DFT results

* LaPt2O4 in P42/mmc: r2SCAN meta-GGA formation energy per atom -1.74 eV/atom
* Ca6FeN5 in P63/mcm: r2SCAN meta-GGA formation energy per atom -0.95 eV/atom
* BaBi2O4 in C2/m: r2SCAN+rVV10 formation energy per atom -1.88 eV/atom
* ordered PbSn0.5Ge0.5Te2 in Cm: HSE06 hybrid DFT formation energy per atom -0.30 eV/atom
* Ba2YSb3Te8 in P21/m: r2SCAN+rVV10 formation energy per atom -0.97 eV/atom
* PtZn4 in Cmcm: r2SCAN meta-GGA formation energy per atom -0.34 eV/atom
* orthorhombic ZnGeN2: r2SCAN meta-GGA formation energy per atom -0.32 eV/atom
* Rb2Tl2HgMn5Te8 in Pccm: r2SCAN+rVV10 formation energy per atom -0.65 eV/atom
* Sr2PtIn2As3 in P-6m2: r2SCAN+rVV10 formation energy per atom -0.91 eV/atom
* LiMnRu8 in P-6m2: r2SCAN meta-GGA formation energy per atom 0.05 eV/atom
* Zr3AlSi2N in Fd-3m: r2SCAN meta-GGA formation energy per atom -0.98 eV/atom
* Li4CoGa2 in R-3m, spin polarisation off: r2SCAN meta-GGA formation energy per atom -0.15 eV/atom
* Mg3VS4 in P-6m2: r2SCAN+rVV10 formation energy per atom -1.59 eV/atom
* IrTe5 in P-3m1: vdW-DF-cx formation energy per atom -0.07 eV/atom
* LaTa7O19 in Amm2: r2SCAN meta-GGA formation energy per atom -3.16 eV/atom
* Bi2O5 in C2/c: r2SCAN+rVV10 formation energy per atom -0.81 eV/atom
* SrPd2Au4 in I4/mmm: r2SCAN meta-GGA formation energy per atom -0.46 eV/atom
* Cd2AsI in Pna21: r2SCAN+rVV10 formation energy per atom -0.35 eV/atom
* Y3AlSi5 in I41md: DFT (PBEsol) formation energy per atom -0.63 eV/atom
* TiGe in Pnma: r2SCAN meta-GGA formation energy per atom -0.63 eV/atom
* NiSc4N3 in P4mm: DFT-LDA formation energy per atom -1.82 eV/atom
* Sr3La4O9 in Cc: HSE06 hybrid DFT formation energy per atom -3.18 eV/atom
* NaGeBO3 in P63: HSE06 hybrid DFT formation energy per atom -1.95 eV/atom
* RuAsP3 in Pc: r2SCAN+rVV10 formation energy per atom -0.43 eV/atom